First-principles data

Crystal  Symmetry  Case  Theory  Result
Si (elemental silicon)  Fd-3m  V on an interstitial site at the Shockley partial with a 90° angle between Burgers vector and dislocation line, Burgers vector 1/6⟨112⟩, line along ⟨110⟩, glide plane (111), core structure: glide set, with the double-period reconstruction, one defect per 15.4 Å of line  r2SCAN  nearest-neighbour distance of V in the bulk, charge state +1 2.47 Å; Löwdin partial charge of V in the bulk for the +1 charge state 0.61 e; Hirshfeld magnetic moment of V in the bulk in charge state +1 2.41 μB
Pt (platinum)  Fm-3m  V solute substituting for Pt at the 60° dislocation with Burgers vector 1/2⟨110⟩, Burgers vector 1/2⟨110⟩, line along ⟨110⟩, glide plane (111), one defect per 8.3 Å of line  PBEsol  shortest interatomic distance to V at the core 2.65 Å; Löwdin atomic charge of V at the dislocation core 0.36 e; distance of the lowest-energy site from the dislocation core centre 5.3 Å; Voronoi excess volume of its most favourable core site before segregation -1.1 %